Computed values

crystal; symmetry; method; remark; heat of formation [eV atom⁻¹]; experiment
ZnS (zinc monosulfide); I4/m, tetragonal; r²SCAN+D3(BJ)-ATM; doubtful: it includes the strain energy of another functional's geometry; -0.9; ZnS (phase not stated): formation enthalpy = -48.5 kcal/mol (298 K)
CoPt8; I4/mmm, tetragonal; vdW-DF2; -; 0.0; -
Sc2HfPt3; Immm, orthorhombic; DFT-PBEsol; -; -1.2; -
KAsS2; P-3m1, trigonal; hybrid DFT (HSE06); -; -0.5; -
NiAuAgIn2; P3m1; hybrid DFT (HSE06); -; -0.1; -
Cs2NaAsBr5Cl; I4mm, tetragonal; r²SCAN+D3(BJ); doubtful: it includes the strain energy of another functional's geometry; -1.6; -
Ti4ZrS5Se5; P3m1, trigonal; r²SCAN+D3(BJ); -; -1.5; -
Sc2Pd2PBiO2; P4mm; DFT-PBEsol; -; -1.7; -
In3Ga2Sb5; I-4m2; DFT-PBEsol; -; -0.1; -
HfNb2Si6; C222; AM05; -; -0.7; -
Hf2Nb3Pt; R-3m, rhombohedral; PET-OMAD-S (machine-learned potential); -; -0.3; -
Hf2Ti2Al3; P6/mmm; hybrid DFT (HSE06); -; -0.4; -
In2Te2BrI; Cm, monoclinic; r²SCAN+D3(BJ); -; -0.7; -
Mo2Si; P-3m1, trigonal; DFT-PBEsol; -; -0.1; -
InB4NP4; R3m, rhombohedral; hybrid DFT (HSE06); -; -0.3; -
In3Au6BiSb2; P1; DFT (r2SCAN); -; -0.1; -
Ta2WSiC4; P3m1, trigonal; DFT-PBEsol; -; 0.2; -
SrTiNiAs2; I-4m2, tetragonal; SCAN+rVV10; -; -1.0; -
RhAgCu4; P4/mmm, tetragonal; hybrid DFT (HSE06); -; 0.1; -
CoB2O4 (cobalt metaborate); C2/c, monoclinic; DFT-PBEsol; not the ground state; -2.0; -
Hf2CoPdGe2; P3m1, trigonal; DFT (r2SCAN); -; -0.7; -
TiPdNiAl; F-43m, cubic; DFT-PBEsol; -; -0.7; -
TiRh2Al; P4/mmm, tetragonal; DFT-PBEsol; -; -0.9; -
Mg2HfRh4In; P4/mmm, tetragonal; hybrid DFT (HSE06); doubtful: it includes the strain energy of another functional's geometry; -0.9; -
PbSe2 (lead diselenide); Fd-3m, cubic; hybrid DFT (HSE06); -; 0.0; -
Au2CdSiTe4; I-42m, tetragonal; PBEsol+D3(BJ); -; 0.0; -
SrAu3Ga2; P6/mmm, hexagonal; MS1; -; -0.6; -
Ti2WSi2; P4/mbm, tetragonal; AM05; -; -0.8; -
MgHgTe2; P3m1, trigonal; SG4; -; -0.4; -
ScAuZn2; Fm-3m, cubic; optB88-vdW; doubtful: it includes the strain energy of another functional's geometry; -0.5; -
AlSeF; C2/m, monoclinic; rVV10; -; -2.0; -
KNaHfF6; P312; MS1; -; -3.4; -